Computed values

Co2CrMnZr2 (space group Cmcm) (-3% biaxial strain in the (100) plane) was studied in GGA-PBEsol, where its largest Cr–ligand distance in the first coordination shell equals 2.406 Å and its strain component in the direction normal to (100) equals 2.280 %.